First-principles data

Formula; System; Functional; Remark; Energy of dissociation at 0 K [eV]
gas-phase dissociation Hf(tBu)(OMe)3⁺ → Hf(tBu)(OMe)2⁺ + OCH3; -; ωB97M-V//ωB97X-D3(BJ); not checked against measurements; 3.82
the gas-phase dissociation PHMe⁺ → PMe + H⁺; -; ωB97M-V//ωB97X-D3(BJ); not checked against measurements; 8.14
gas-phase dissociation AgCl(PMe3)⁻ → Ag(PMe3)⁻ (as loosely held pieces) + Cl; -; ωB97M-V//ωB97X-D3(BJ); "not checked against measurements; the ion is at best metastable; a dipole-bound anion wouldn't show in this basis"; 3.64
loss of F⁺ from gas-phase MoFCl4⁺ leaving neutral MoCl4; -; ωB97M-V//ωB97X-D3(BJ); not checked against measurements; 11.09
gas-phase dissociation Mo(iPrCp)2⁺ → Mo(iPrCp)⁺ (rearranged) + iPrCp; -; ωB97M-V//ωB97X-D3(BJ); not checked against measurements; 5.40
unimolecular decomposition SnF(NH2)2⁻ → NH2 + SnF(NH2)⁻ in vacuum; -; ωB97M-V//ωB97X-D3(BJ); not checked against measurements; 3.16
gas-phase dissociation acnac⁺ (rearranged) → CH3NCCHC(O)CH3 + CH3⁺; parent molecule: the neutral radical of the 4-methylamino-3-penten-2-onato ligand; ωB97M-V//ωB97X-D3(BJ); not checked against measurements; 5.34
dissociation of Bi(SiH3)⁺ into Bi and SiH3⁺ in the gas phase; -; ωB97M-V//ωB97X-D3(BJ); not checked against measurements; 2.52